Calculated properties

SiO₂ (No. 33), [100], [010] shear strain component = +2.25%; optB88-vdW; mean electron effective mass: 0.55 m_e; vs measured: SiO2 (amorphous): electron mass = 0.5 m_e (film, tunnelling effective mass, thermally grown thin oxide, Fowler-Nordheim tunnelling)
Sc₃In₂N₅ (No. 166); DFT-PBE; mean electron effective mass: 0.62 m_e
Mo₃WS₈ (No. 25), (010)-plane biaxial strain: -0.8%; rev-vdW-DF2 (remark: doubtful); mean electron effective mass: 0.67 m_e
Mg₂CdO₃ (No. 164); DFT (LDA); mean electron effective mass: 0.27 m_e
InGaZnO₄ (No. 160), +2% biaxial strain parallel to (0001), zero out-of-plane strain; DFT-PBE; mean electron effective mass: 0.16 m_e; vs measured: unstrained InGaZnO4 (amorphous): electron mass = 0.34 m_e
In₅ScN₆ (No. 157); DFT-PBEsol; mean electron effective mass: 0.13 m_e
GaAlN2 (P3m1), -2% biaxial strain in the (0001) plane; PBE+D3(BJ); mean electron effective mass: 0.25 m_e
CdVAsO₆ (No. 2); DFT (r2SCAN) (remark: doubtful); mean electron effective mass: 2.83 m_e
SnO₂ (No. 152), (101̄0)-plane biaxial strain: -0.5%; DFT-PBEsol; mean electron effective mass: 0.32 m_e; vs measured: unstrained SnO2 (P42/mnm): electron mass = 0.3 m_e (density-of-states)
CrI2 (P21), +4.5% biaxial strain in the (010) plane, other dimensions held; PBE+D3(BJ); mean electron effective mass: 1.10 m_e
GeSi₂O₆ (No. 5), +2.4% uniaxial deformation along [001]; DFT-PBEsol; mean electron effective mass: 0.53 m_e
Cs2KInI6 (Fm-3m), +2.4% biaxial strain in the (001) plane; DFT-PBE; mean electron effective mass: 0.35 m_e
SiGe₅N₈ (No. 6); DFT (r2SCAN); mean electron effective mass: 0.29 m_e
BaCl2 (Pnma), -2.25% biaxial strain in the (100) plane, other dimensions held; DFT-PBEsol; mean electron effective mass: 0.66 m_e
Ti₂ZrO₆ (No. 71); DFT-PBEsol (remark: doubtful); mean electron effective mass: 1.21 m_e
PbCdS₂ (No. 156); DFT (LDA); mean electron effective mass: 0.37 m_e